Calculated properties

HSE06 on r2SCAN geometries gives an O atom (bonded to 2 In and 1 Ga; 2.02 Å from the defect) at interstitial H (charge +1; as a hydroxyl; nearest metals Zn at 2.6 Å, Ga at 2.6 Å, Zn at 2.7 Å, In at 2.8 Å and In at 3.2 Å) in amorphous InGaZnO4 (cooled at 3 K/ps) (remark: such values missed their lab check; a learned potential made the glass; includes a lasting rearrangement of the glass) a quadrupole coupling C_Q of ¹⁷O of 4.66 MHz.